| Crystal | System | Theory | Wiberg index of the scissile Si–F bond to the leaving group | q_IAO(central Si) [e] | Charge of the departing F atom in the intrinsic atomic orbital basis [e] |
|---|---|---|---|---|---|
| second transition state in the aqueous cleavage of the Si-F bond of Si(OH)3-F by acid hydrolysis with H3O⁺ | 1 further explicit water, etchant at 1 mol/L, associative path; at this point: Si-F breaks and H transfer | ωB97M-V/SMD//B3LYP-D4 | 0.17 | 1.97 | -0.54 |